With GGA-PBE, we obtain for Pb2GeSi3C3Sn3 (space group Cm) (remark: doubtful: the cell and its end members may not have kept one structure) an enthalpy of mixing ΔH_mix from the Cm end members GeSiCSn and PbSiCSn of 39.75 meV/atom.